tetragonal gadolinium molybdate, Ta on the Mo site (site 1 of 2), sublattice concentration 1/6
functional: HSE06 hybrid DFT
theoretical widest band gap in the vicinity of the Fermi level: 4.011 eV
theoretical HOMO-LUMO gap: 0.727 eV
total spin moment per cell: 27 μB
maximum site-projected spin moment: 6.844 μB

ScIn₄AlN₆ [P3m1], Sn on the In site (site 3 of 4), sublattice concentration 1/16
functional: DFT-LDA
theoretical widest band gap in the vicinity of the Fermi level: 0.643 eV
theoretical HOMO-LUMO gap: 0.000 eV

B4 magnesium selenide, Zr on the Mg site, sublattice concentration 1/36
functional: r²SCAN0
theoretical widest band gap in the vicinity of the Fermi level: 2.790 eV
theoretical HOMO-LUMO gap: 1.922 eV
total spin moment per cell: 2 μB
maximum site-projected spin moment: 1.281 μB
observed: undoped MgSe (zinc blende, F-43m): band gap = 4.05 eV (300 K)

CdHg5STe5 [Cm], neutral Te vacancy (site 3 of 5), 36-atom cell
functional: HSE03
theoretical widest band gap in the vicinity of the Fermi level: 0.408 eV
theoretical HOMO-LUMO gap: 0.408 eV

Mg₂SeTe [R-3m], neutral vacancy on the Se sublattice, 52 atoms/cell
functional: AM05
theoretical widest band gap in the vicinity of the Fermi level: 0.463 eV
theoretical HOMO-LUMO gap: 0.463 eV

Sr4N2BrI [R-3m], P substituting for N, 1 in 8
functional: MS-PBEl
theoretical widest band gap in the vicinity of the Fermi level: 2.046 eV
theoretical HOMO-LUMO gap: 2.046 eV

Na₃VO₃S [R3c]
functional: revPBE0
theoretical widest band gap in the vicinity of the Fermi level: 5.125 eV
theoretical HOMO-LUMO gap: 5.125 eV

Ca₃SbBr₃ [Pm-3m], neutral Br antisite on the Sb site, 28 atoms/cell
functional: r2SCAN meta-GGA
theoretical widest band gap in the vicinity of the Fermi level: 2.258 eV
theoretical HOMO-LUMO gap: 0.000 eV